{"compound": "Ti3W2Rh", "space_group": "I4/mmm", "system": "I4/mmm-ordered, unlike-pair fraction 67%", "method": "MS2", "remark": "doubtful: it includes the strain energy of another functional's geometry", "heat of formation [eV/atom]": -0.2}
{"compound": "Ti5Al3", "space_group": "I4/mcm", "method": "DFT-r2SCAN", "heat of formation [eV/atom]": -0.3}
{"compound": "KSrCO3F", "space_group": "P-6m2", "method": "SevenNet-0 (machine-learned potential)", "heat of formation [eV/atom]": -2.5}
{"compound": "C4H8N2O4", "space_group": "C2/m", "method": "HSE06+D3(BJ)", "heat of formation [eV/atom]": -0.6}
{"compound": "Pb3Hg3S2Se4", "space_group": "Cm", "method": "DFT-PBEsol", "heat of formation [eV/atom]": -0.3}
{"compound": "infinite-layer SrCuO2", "method": "DFT-PBEsol", "heat of formation [eV/atom]": -1.8}
{"compound": "CuCrCl3Br", "space_group": "P1", "method": "DFT-HSE06", "remark": "not the ground state", "heat of formation [eV/atom]": -0.9}
{"compound": "CaGeCl4", "space_group": "C2/m", "method": "r2SCAN-L", "remark": "doubtful: it includes the strain energy of another functional's geometry", "heat of formation [eV/atom]": -1.7}
{"compound": "As2TeSeBr2", "space_group": "P1", "method": "rVV10", "heat of formation [eV/atom]": -0.3}
{"compound": "SnPt3Te8", "space_group": "P-3m1", "method": "HSE06+D3(BJ)", "remark": "doubtful: it includes the strain energy of another functional's geometry", "heat of formation [eV/atom]": -0.4}
{"compound": "Sn2C3", "space_group": "Imma", "method": "MS-PBEl", "remark": "doubtful: it includes the strain energy of another functional's geometry", "heat of formation [eV/atom]": 1.0}
{"compound": "Nb2VAu2", "space_group": "I4/mmm", "method": "DFT-HSE06", "heat of formation [eV/atom]": -0.2}
{"compound": "PtMn8", "space_group": "I4/mmm", "method": "PET-OMat-S (machine-learned potential)", "heat of formation [eV/atom]": -0.1}
{"compound": "W2MoCo2Si4", "space_group": "P3m1", "method": "PET-OMat-S (machine-learned potential)", "heat of formation [eV/atom]": 0.0}
{"compound": "Cd5Hg3S7Te", "space_group": "Cm", "method": "DFT-r2SCAN", "heat of formation [eV/atom]": -0.5}
{"compound": "Ga2B2N3As", "space_group": "P3m1", "method": "r2SCAN+rVV10", "heat of formation [eV/atom]": -0.3}
{"compound": "MgTaIr2", "space_group": "P4/mmm", "method": "DFT-HSE06", "heat of formation [eV/atom]": -0.6}
{"compound": "CsKO8BrCl", "space_group": "R3m", "method": "MACE-MPA-0+D3(BJ) (machine-learned potential)", "heat of formation [eV/atom]": -0.8}
{"compound": "TiV2SSe5", "space_group": "P3m1", "method": "DFT (LDA)", "remark": "doubtful: it includes the strain energy of another functional's geometry", "heat of formation [eV/atom]": -0.9}
{"compound": "V4SnC2Se", "space_group": "P-6m2", "method": "WC", "remark": "doubtful: it includes the strain energy of another functional's geometry", "heat of formation [eV/atom]": -0.5}
{"compound": "PtNi5Al6", "space_group": "Cmmm", "method": "DFT (LDA)", "remark": "doubtful: it includes the strain energy of another functional's geometry", "heat of formation [eV/atom]": -0.7}
{"compound": "Hf3PbO", "space_group": "Cmcm", "method": "SevenNet-0 (machine-learned potential)", "heat of formation [eV/atom]": -1.0}
{"compound": "RuSn2", "space_group": "P4/mmm", "method": "OFR2", "heat of formation [eV/atom]": -0.1}
{"compound": "BaGeAs2O8", "space_group": "C2/m", "method": "SevenNet-l3i5 (machine-learned potential)", "heat of formation [eV/atom]": -1.7}
{"compound": "MoAl5", "space_group": "R32", "method": "DFT-r2SCAN", "heat of formation [eV/atom]": -0.3}
{"compound": "Nb4Pd3PtSi8", "space_group": "I-42m", "method": "PET-OMat-S (machine-learned potential)", "heat of formation [eV/atom]": -0.5}
{"compound": "Mn3Co2PtIr2", "space_group": "Fmm2", "method": "DFT-HSE06", "remark": "not the ground state; doubtful: it includes the strain energy of another functional's geometry", "heat of formation [eV/atom]": -0.1}
{"compound": "Ta2ReS2Se4", "space_group": "P3m1", "method": "rev-vdW-DF2", "heat of formation [eV/atom]": -0.6}
{"compound": "TaNb2WSe8", "space_group": "Pmm2", "method": "r2SCAN+D3(BJ)-ATM", "heat of formation [eV/atom]": -0.9}
{"compound": "Sc4PtCdAlGa", "space_group": "R3m", "method": "DFT-r2SCAN", "heat of formation [eV/atom]": -0.7}
{"compound": "ScInAl2O6", "space_group": "Cm", "method": "DFT-r2SCAN", "heat of formation [eV/atom]": -3.0}
{"compound": "WSnSe4", "space_group": "Cm", "method": "vdW-DF3-opt2", "remark": "doubtful: it includes the strain energy of another functional's geometry", "heat of formation [eV/atom]": -0.2}